amorphous In-Ga-Zn oxide (In:Ga:Zn = 2:1:3), O atom (bonded to 3 In and 1 Ga at 1.94 to 2.52 Å), defect-free, quenched sample 5 by r2SCAN with semicore states (remark: such values missed their lab check; a learned potential made the glass) => quadrupole coupling C_Q of ¹⁷O 3.21 MHz
net deposition reaction TiI₄ (g) + 4 SiH₃Cl (g) -> TiSi₂ (s) + 2 SiCl₂ (g) + 6 H₂ (g) + 2 I2 (g) by optB88-vdW//rev-vdW-DF2 (remark: this method missed its lab check, putting depositions too far uphill) => electronic reaction energy 5.61 eV, reaction free energy with each gas at 1 bar (200 °C) 2.60 eV, reaction free energy with each gas at 1 bar (300 °C) 2.04 eV, reaction free energy with each gas at 1 bar (400 °C) 1.48 eV
Mn_3 cluster on the clean wurtzite ZnO(10$\bar{1}$0) surface, unreacted with the surface by DFT (PBEsol) (remark: the same calculation in r2SCAN+rVV10 missed its lab check; rests on an intact structure that is metastable against reacting with the surface) => energy of the heaped or upright form less the flat-lying form -0.08 eV
freestanding (010)-oriented ZrO$_{2}$ thin film 6 cation layers thick, cut from the ferroelectric orthorhombic Pca2_1 phase, polarization along c, NH$_{3}$ adsorbed on both sides, 2 per side per 27 Å² surface cell by LDA on r2SCAN+rVV10 geometries (remark: not checked against measurements; the bare film is only metastable) => energy change from the bare film (per NH3 taken up, negative if favorable) -1.592 eV
5-fold site on the ScF$_{3}$(100) surface, ligand transfer F* + AlCl(CH3)2 → CH3* + AlFCl(CH3), which hands CH3 to a top Sc atom (originally bonded to 5 F; already with 1 CH3 in place of as many F), surface area of 1.62 nm² per cell by HSE06-D3(BJ)//r2SCAN+rVV10 (remark: not checked against measurements; a state may be metastable) => reaction energy (from the separated reactants to the separated products, in the surface's lowest form found) 1.28 eV
amorphous In-Ga-Zn-O (In:Ga:Zn = 2:1:1), O atom (neighbours In at 2.08 Å (which has 4 O), In at 2.20 Å (5 O), In at 2.22 Å (5 O), In at 2.23 Å (5 O); 2.3 Å from the defect) at an O vacancy (charge 0; the missing O was bonded to 3 In; nearest metals In at 1.7 Å, In at 1.9 Å, In at 2.3 Å, In at 3.1 Å and Ga at 3.3 Å), broadening = 1 eV, energy calibrated to expt. ZnO peak by LAK with a full core hole on r2SCAN geometries (remark: not checked against measurements; a learned potential made the glass) => peak cross-section of the O K-edge absorption (1st of 3 peaks) 0.88 Mb, peak cross-section of the O K-edge absorption (2nd of 3 peaks) 0.80 Mb, peak cross-section of the O K-edge absorption (3rd of 3 peaks) 0.36 Mb
CoSi$_{2}$ (space group Fm$\bar{3}$m, cubic), solute Sb atoms, element-rich limits at μ$_{i}$ = μ$_{i}$(pure element) or where a vacancy formation energy reaches zero, other compounds neglected by DFT (r2SCAN) (remark: this method missed its lab check; this route is in doubt) => equilibrium activation energy of diffusion by Si vacancies, from its most stable site (Co-rich) 3.21 eV, equilibrium activation energy of diffusion by Si vacancies, from its most stable site (Si-rich) 3.83 eV
O-covered ZrN(100) at a coverage of 28.6 O atoms/nm², starting from the clean surface, surface area of 0.84 nm² per cell by RPBE//r2SCAN+rVV10 (remark: a rebuilt layer, which a real surface needn't reach; its electronic state is in doubt; the slab may be too thin) => work function 4.69 eV, change in work function from the unmodified surface 2.56 eV
GaN (wurtzite), Be content 12.5% and Ge content 12.5% of cation sites, no applied stress, one quasirandom Ga$_{36}$Be$_{6}$Ge$_{6}$N$_{48}$ supercell, single-domain homogeneous reversal by way of the h-BN-type structure by DFT (PBEsol) (remark: not checked against measurements) => switching barrier 435.3 meV per formula unit, energy of the reversed state relative to the start, with the dopants left in place 0.9 meV per formula unit, spontaneous polarization (half the charge switched along c) 137.8 μC/cm²
amorphous In-Ga-Zn-O (In:Ga:Zn = 1:4:1), H atom (neighbours Ga at 1.59 Å (which has 4 O); nearest O at 2.52 and 2.62 Å) at an O vacancy holding one H (charge +1; as H on metal; the missing O was bonded to 1 In and 2 Ga; nearest metals Ga at 2.0 Å, In at 2.1 Å, Ga at 2.2 Å, Ga at 3.1 Å and In at 3.6 Å) by LAK on r2SCAN geometries (remark: such values missed their lab check, which had only other elements; a learned potential made the glass) => quadrupole coupling C_Q of ²H 0.074 MHz, field-gradient asymmetry η 0.09
ScN (space group Fm$\bar{3}$m, cubic), sheared along [1$\bar{1}$0] on (110), cell otherwise free to relax by DFT (PBEsol) (remark: not checked against measurements; in r2SCAN an instability sets in before the peak) => engineering shear strain at the peak stress 28 %
low-cristobalite SiO$_{2}$(101) with 4.9 F per nm², ligand transfer F* + HfCl4 → Cl* + HfFCl3, which hands Cl to a top Si atom (originally bonded to 3 O and 1 F), surface area of 1.63 nm² per cell by r2SCAN+rVV10 => Cl-Si distance at the transition state (a bond that the reaction forms) 2.26 Å, Hf-F distance at the transition state (a bond that the reaction forms) 2.11 Å, Hf-Cl distance at the transition state (a bond that the reaction breaks) 2.61 Å, F-Si distance at the transition state (a bond that the reaction breaks) 1.86 Å, lower bound on the transition state's imaginary frequency 33 cm-1